bare Cu2O(111), C atom (in C2H5Zn; bonded to 2 H, C and Zn) of reacted ZnEt2 (split into C2H5Zn (on Cu and O) and C2H5O (with O from the slab, with no bond to the surface)), coverage 0.81 per nm² / PBEsol ΔSCF on r²SCAN+rVV10 geometries (remark: not checked against measurements; another termination may be more stable; the surface is metastable, as it has a lower form; includes a rearrangement of the slab; other products may be lower) / core-level binding-energy shift of C 1s with respect to C bonded to 2 H, C and Zn in ZnEt2 vapor -0.26 eV
hydroxylated m-HfO2(-111) slab with 2.3 singly coordinated and 2.3 bridge-bonded OH groups per nm² of surface, C atom (in C8H20HfN2; bonded to 2 H, N and C; one of 4 alike) of the adsorbed product of the step O-H* + O-Hf(NEt2)3* → (O)2Hf(NEt2)2* + HNEt2 (earlier: Hf(NEt2)4 binds at O-H and loses NEt2 as HNEt2), surface coverage 0.76 nm⁻² / PBEsol ΔSCF on r²SCAN+rVV10 geometries (remark: not checked against measurements; the product may have lower forms) / core-level C 1s binding-energy shift (relative to C bonded to 2 H, N and C in gaseous Hf(NEt2)4, a mean over 8 such atoms) -0.59 eV
gaseous butanol (BuOH), C atom (bonded to 2 H, O and C), isolated molecular species / CCSD(T) with a fixed core hole on r²SCAN+rVV10 geometries / ΔE_B(C 1s) relative to C bound to 4 H in CH4(g) 1.25 eV
Pt(111), with a quarter layer of O in fcc hollows (2×2), C atom (in C5H5; bonded to H and 2 C, and to Pt of the surface; one of 3 alike) of the adsorbed product of the step RuCp2 → Ru(C5H5)* + C5H5*, coverage 0.94 per nm² / r²SCAN ΔSCF on r²SCAN+rVV10 geometries (remark: not checked against measurements; the program warned about the relaxation's electronic state; the product may have lower forms) / C 1s core-level shift relative to C bonded to H, 2 C and Ru in gas-phase RuCp2 (adsorbate-free surface's work function added) -0.51 eV / initial-state part of the C 1s shift (relative to C bonded to H, 2 C and Ru in gaseous RuCp2, after adding the adsorbate-free surface's work function) 2.06 eV / final-state (screening) part of the C 1s shift (relative to C bonded to H, 2 C and Ru in gaseous RuCp2, after adding the adsorbate-free surface's work function) -2.57 eV
surface-hydroxylated anatase TiO2(001) (4.7 OH_t/nm²), C atom (in C7H20NSi, which has no bond to the surface; bonded to 3 H and Si; C-Si 1.87 Å) of reacted SiMe3(NEt2) (turned into C7H20NSi (with H from the slab, with no bond to the surface)), surface coverage 0.78 nm⁻² / HSE06 ΔSCF on r²SCAN+rVV10 geometries (remark: not checked against measurements; the real surface's full reconstruction is left out; other products may be lower) / core-level C 1s binding-energy shift (relative to C bonded to 3 H and Si in gaseous SiMe3(NEt2)) 1.44 eV
amorphous SiO2 with 4.1 F per nm², C atom (bonded to H, C and N; one of 2 alike) of intact adsorbed imidazole, coverage 0.69 per nm² / HSE06 ΔSCF on r²SCAN+rVV10 geometries (remark: not checked against measurements; one small patch, and a learned potential made the glass; the surface is metastable, as it has a lower form) / core-level C 1s binding-energy shift (relative to C bonded to H, C and N in gaseous imidazole, a mean over 2 such atoms) 1.14 eV
baddeleyite (zirconia), pair made of carbon at the oxygen position and lanthanum at the zirconium position (C_{O}–La_{Zr}), charge -1, on the O site with 4 Zr at 2.15 to 2.27 Å, atom: C with 1 O at 1.54 Å, 3 Zr at 2.10 to 2.37 Å and 1 La at 2.48 Å, part of the defect / r²SCAN ΔSCF (remark: such values missed their lab check; less sure, as charge may have moved towards the hole) / C 1s core-level binding energy shift relative to interstitial C in charge state +4 -9.58 eV / final-state screening term in ΔE_B(C 1s) relative to C_i(q = +4) -1.33 eV
hydroxyl-terminated α-Al2O3(0001) at a bridging OH coverage of 15.3 nm⁻², C atom (bonded to O and 2 C; one of 6 alike) of intact adsorbed In(acac)3, surface coverage 0.73 nm⁻² / PBEsol ΔSCF on r²SCAN+rVV10 geometries (remark: not checked against measurements; less sure, as electrons probably drifted into a level that the hole pulls down) / core-level C 1s binding-energy shift (relative to C bonded to O and 2 C in gaseous In(acac)3) -0.91 eV
bare (010) face of beta-Ga2O3, C atom (in C6H18HfN3; bonded to 3 H and N; 2.4 Å above the adsorbate-free surface's top heavy atom) of the adsorbed product of the step Hf(NMe2)4 → Hf(NMe2)3* + NMe2*, surface coverage 0.73 nm⁻² / HSE06 ΔSCF on r²SCAN+rVV10 geometries (remark: not checked against measurements; the surface is metastable, as it has a lower form; the product may have lower forms) / C 1s binding-energy shift relative to gas-phase Hf(NMe2)4 (C bonded to 3 H and N), averaged over 8 atoms of this kind 0.30 eV
4H-SiC with SiO2 films on its polar faces (model 2), C atom (bonded to 1 H at 1.09 Å, 1 C at 1.68 Å and 2 Si at 1.86 Å; 0.5 Å from the defect's centre; 0.1 Å into the amorphous SiO2 from the interface at the Si face (0001) of 4H-SiC) at a C dangling bond (backed by three Si, a C adatom over a second-layer C) with added H (charge +2; 0.5 Å into the amorphous SiO2 from the interface at the Si face (0001) of 4H-SiC) in a stack / r²SCAN ΔSCF on HSE06 geometries (remark: atoms' shifts narrowly missed their lab check; one small model of the interface; the defect has rebonded away from its first site; includes this model's interface dipole) / ΔBE(C 1s) vs. the interior average of defect-free 4H-SiC 2.75 eV
pristine copper (100) substrate, C atom (in C6H5CoO; bonded to O and Co, and to 2 Cu of the surface) of the adsorbed product of the step CoCp(CO)2 → Co(C5H5)(CO)* + CO*, surface coverage 0.99 nm⁻² / RPBE ΔSCF on r²SCAN+rVV10 geometries (remark: not checked against measurements; the product may have lower forms) / C 1s binding energy plus the adsorbate-free surface's work function, minus the 1s binding energy of C bonded to O and Co in gas-phase CoCp(CO)2 -2.63 eV
(0001)-oriented β-Si3N4 with surface concentrations of 6.0 × 10¹⁴ NH2/cm² and 6.0 × 10¹⁴ NH/cm², C atom (in a molecule with no bond to the surface; bonded to N and 2 C; C-N 1.35 Å, C-C 1.39 to 1.41 Å) of intact adsorbed benzotriazole, surface coverage 0.67 nm⁻² / HSE06 ΔSCF on r²SCAN+rVV10 geometries (remark: not checked against measurements) / core-level C 1s binding-energy shift (relative to C bonded to N and 2 C in gaseous benzotriazole, 1.36, 1.39 and 1.41 Å from its heavy neighbours) -1.77 eV